| crystal | space group | system | method | remark | result |
|---|---|---|---|---|---|
| Na$_{5}$LiSe$_{6}$ | Amm2, No. 38 | keeping the Na$_{5}$LiS$_{6}$ lattice | DFT (LDA) | - | density of states within about 0.4 eV of the Fermi energy 0.282 states/eV per atom |
| Mg$_{10}$AlAs | Amm2, No. 38 | ε_[010] = -1.2%, uniaxial | DFT (PBEsol) | - | density of states within about 0.4 eV of the Fermi energy 0.395 states/eV per atom; E(ε) − E(0) 0.655 meV per atom; uniaxial stress (tension positive) -0.866 GPa |
| C14 Laves phase NbFe2 | P63/mmc | -1.5% biaxial strain in the (0001) plane | DFT (LDA) | doubtful | density of states within about 0.4 eV of the Fermi energy 1.307 states/eV per atom; spin polarisation of the electronic states near the Fermi level 2.82 %; maximum local spin moment 0.586 Bohr magnetons |
| ZrMoTe$_{4}$ | Pmn2$_{1}$, No. 31 | - | r2SCAN+rVV10 | - | density of states within about 0.4 eV of the Fermi energy 0.503 states/eV per atom |
| WNb$_{3}$Se$_{7}$Te | P3m1, No. 156 | biaxially strained by +1.5% in the (0001) plane, cell otherwise fixed | PBE+D3(BJ) | doubtful | density of states within about 0.4 eV of the Fermi energy 0.590 states/eV per atom |
| Co2Ni6Si3Ge | P3m1 | at 15 GPa | DFT (PBEsol) | - | density of states within about 0.4 eV of the Fermi energy 0.584 states/eV per atom |
| AgPd$_{6}$AuSn$_{4}$ | C2/m, No. 12 | biaxially strained by +2% in the (001) plane | DFT (PBEsol) | - | density of states within about 0.4 eV of the Fermi energy 0.359 states/eV per atom; E(ε) − E(0) 4.117 meV per atom; mean biaxial stress (tension positive) 1.782 GPa |
| NbMn$_{2}$Al | Fm$\bar{3}$m, No. 225 | moments aligned ferromagnetically | r2SCAN+rVV10 | - | density of states within about 0.4 eV of the Fermi energy 0.667 states/eV per atom; spin polarisation of the electronic states near the Fermi level 13.35 %; maximum local spin moment 2.748 Bohr magnetons |
| HfPt$_{6}$Si$_{6}$ | P6/mmm, No. 191 | at 10 gigapascals | DFT (PBE) | doubtful | density of states within about 0.4 eV of the Fermi energy 0.431 states/eV per atom |
| Fe2CoNi3B6 | Amm2 | - | DFT (LDA) | - | density of states within about 0.4 eV of the Fermi energy 0.526 states/eV per atom; spin polarisation of the electronic states near the Fermi level -11.32 %; maximum local spin moment 0.749 Bohr magnetons |
| NbW2Mo3C6 | P3m1 | - | RPBE | - | density of states within about 0.4 eV of the Fermi energy 0.288 states/eV per atom |
| tungsten trisulfide (WS$_{3}$) | P6/mmm, No. 191 | - | DFT (PBE) | - | density of states within about 0.4 eV of the Fermi energy 0.542 states/eV per atom |